Computed values

Calculations on orthorhombic ScMnGe [Pnma] with MACE-MPA-0 (machine-learned potential) (remark: not the ground state) yield a bulk modulus of 88 GPa.
With HSE03, we obtain for iridium-site cobalt in tetragonal LaCuIrGe₂ [I4̄m2] (substitution level 1/5) a density of states within about 0.4 eV of the Fermi level of 0.457 states/eV per atom, a spin polarisation near the Fermi level of -0.13 %, a net spin moment of the cell of 2.011 μB and a largest spin moment on one atom of 1.977 μB.
Calculations on monoclinic Ba₄GeTeIBr [P2/m] with GGA-PBEsol yield a formation energy of -1.50 eV per atom.
Calculations on nitrogen-site carbon (site 3 of 3) in trigonal HfTa₅N₆ [P3̄m1] (substitution level 1/24) with PET-MAD-S 1.6 (machine-learned potential) yield a substitution energy of 1.18 eV.